First-principles data

[r²SCAN on r²SCAN+rVV10 geometries] a free-standing (100) film of 6 cation layers cut from polar orthorhombic (Pca21) Hf0.5Zr0.5O2, polar axis c, Hf and Zr in alternate planes, 1×2 cell, bare, doped with 1 La for Hf and 1 F for O per 51 Å² cell, dopants in the middle layers (remark: not checked against measurements): solution energy of lanthanum for host + hexagonal La2O3 + HF → La-doped host + monoclinic HfO2 + H2O = -0.225 eV per La